First-principles data

1. triclinic Y$_4$Zr$_3$O$_{12}$ (P1), at 300 K: r²SCAN 50% thermal conductivity accumulation frequency 60 cm-1, 90% thermal conductivity accumulation frequency 179 cm-1
2. orthorhombic LaBS$_3$ (Pna2$_1$), at 300 K: r²SCAN 50% thermal conductivity accumulation frequency 41 cm-1, 90% thermal conductivity accumulation frequency 101 cm-1